Simulation summary

We ran MACE-MPA-0 (machine-learned potential) on a V_Ba⁰ center (12-fold site) in Ba₃Sc₂Sb₄ (C2/m) (36-atom supercell, referenced to the pure elements) and found that its ΔEf is 2.42 eV. We ran DFT-PBEsol on the Ti₆CuGa₂ (101̄0) surface (P6̄2m) (12.6 Å slab) and found that its surface energy γ is 2.22 J/m^2. When the Hf₆AlN (112̄0) surface (R3̄) (8.3 Å slab) is calculated with DFT-PBEsol, the surface energy γ is 2.14 J/m^2. We ran DFT (r2SCAN) on the (110) surface of Hf3ZrFe4 (P4/mmm) (11.0 Å film) and found that its computed band gap Eg is 0.00 eV. We ran DFT-PBEsol on a neutral Al vacancy (next to 2 As and 2 P) in Al2PAs (C2) (36-atom cell) (remark: doubtful: the cell, or its vacuum, may be too small for this result) and found that its total magnetic moment per cell is 0.997 μB and its maximum spin magnetic moment on a single atom is 0.129 μB. We ran HSE12 on a (100) surface slab of platinum monoboride (~8 Å thick, outermost Pt replaced by Co) and found that its density of states within about 0.2 eV of the Fermi energy is 0.083 states/eV per atom, its spin polarization near the Fermi level is -35.46 % and its maximum spin magnetic moment on a single atom is 1.874 μB. We ran hybrid DFT (HSE06) on Si₂SO₃ (C2) and found that its computed band gap Eg is 6.13 eV. When the ordered Cd₀.₇₅Hg₀.₂₅O (010) surface (Pmn2₁) (12.7 Å slab) is calculated with hybrid DFT (HSE06), the computed band gap Eg is 1.04 eV. We ran r2SCAN-L on La4Pt4MgIn (P4/m) (remark: doubtful: it includes the strain energy of another functional's geometry) and found that its mixing enthalpy with respect to P4/mbm La₂Pt₂In and P4/mbm La₂Pt₂Mg is -2.179 meV atom⁻¹. We ran DFT (r2SCAN) on a Ge_Sb center in LiTl₂SbCl₆ (C2/m) (1 in every 4 substituted) and found that its ΔE_sub is 0.81 eV. We ran HISS on the (001) surface of Mg2PdSn2 (I41/amd) (9.8 Å film) (remark: doubtful) and found that its vacuum work function is 4.09 eV. We ran MACE-MPA-0 (machine-learned potential) on Hf4B3C (Pm-3m) and found that its average volume per atom is 13.9 Å³/atom. We ran WC on a vanadium atom occupying a Si lattice site in titanium orthosilicate (F4̄3m) (1 in every 4 substituted) (remark: doubtful: it includes the strain energy of another functional's geometry) and found that its ΔE_sub is 1.83 eV. When Fe3Ni2 (Pmna) is calculated with DFT (LDA), the density of states within about 0.2 eV of the Fermi energy is 0.934 states/eV per atom, the spin polarization near the Fermi level is -55.10 % and the maximum spin magnetic moment on a single atom is 2.555 μB. In the lab, Fe0.6Ni0.4 (alloy, Fm-3m) shows an ordered moment of 2.44 μB (polycrystal, for Fe, 298 K, disordered, neutron scattering). When a C_N center in Ti₄ZnInN₂ (P6̄m2) (1 in every 8 substituted) is calculated with DFT-PBEsol, the ΔE_sub is 1.83 eV. When SrCuCrS₃ (P2₁/m) is calculated with LC-ωPBE, the computed largest energy gap near the Fermi level is 5.981 eV, the computed gap between the highest occupied and lowest unoccupied levels is 5.981 eV and the maximum spin magnetic moment on a single atom is 2.975 μB. We ran DFT-PBEsol on a Pd_Au center in AuCu₃ (Pmmm) (1 in every 8 substituted) and found that its density of states within about 0.4 eV of the Fermi energy is 0.293 states/eV per atom. We ran DFT (r2SCAN) on the Ba₄Bi₂S (110) surface (C2/m) (8.9 Å slab) and found that its surface energy γ is 0.38 J/m^2. When ordered Mo₀.₇₅W₀.₂₅ (Fm3̄m) is calculated with EAM (force field), the average volume per atom is 15.8 Å³/atom. When Pb4CdS5 (I4) is calculated with TM, the hole conductivity effective mass (directional harmonic mean) is 0.403 m_e. When a Zr_Ti center in Ti₂Nb₂GaC₃ (P6₃/mmc) (25% Zr doping) is calculated with WC, the density of states within about 0.4 eV of the Fermi energy is 0.454 states/eV per atom. When the (100) surface of KAgSe (P4/nmm) (13.3 Å film) is calculated with DFT (r2SCAN), the computed band gap Eg is 0.93 eV. We ran PBEsol+D3(BJ) on the MgCd₂Se₃ (010) surface (Imm2) (12.8 Å slab) and found that its computed minimum direct energy gap is 1.540 eV. When CaNiIn2 (Cmcm) is calculated with hybrid DFT (HSE06), the density of states within about 0.2 eV of the Fermi energy is 0.359 states/eV per atom. We ran N12 on Sb substituting for Bi in Cu4Sn3Bi (Pmm2) (1 in 4) and found that its density of states within about 0.4 eV of the Fermi energy is 0.358 states/eV per atom. We ran SevenNet-l3i5 (machine-learned potential) on SrPt₂Zn₄ (P4₂/mnm) and found that its average volume per atom is 18.5 Å³/atom. When K2SnSeTe (P21/m) is calculated with PET-OMAD-S (machine-learned potential), the bulk modulus B0 is 15 GPa. When a V_Ca⁰ center (site 1 of 2) in Ca₈As₅S (I4̄) (28-atom supercell, referenced to the pure elements) is calculated with SOGGA (remark: doubtful: it includes the strain energy of another functional's geometry), the ΔEf is 2.93 eV. We ran DFT (LDA) on the ordered Cd₀.₂Zn₀.₈S₀.₄Se₀.₆ (112̄0) surface (R3m) (4.0 Å slab) (remark: doubtful: it includes the strain energy of another functional's geometry) and found that its surface energy γ is 0.43 J/m^2. We ran hybrid DFT (HSE06) on the SrCaMgP₂ (010) surface (Cmc2₁) (8.2 Å slab) and found that its computed minimum direct energy gap is 1.475 eV. When TaRuCu2Pt2 (Imm2) is calculated with hybrid DFT (HSE06) (remark: doubtful: it includes the strain energy of another functional's geometry), the E_f is -0.13 eV per atom. When an Ir_Rh center (9-fold site) in ZrRhSn (P6̄2c) (1 in every 12 substituted) is calculated with DFT (r2SCAN), the ΔE_sub is 0.18 eV.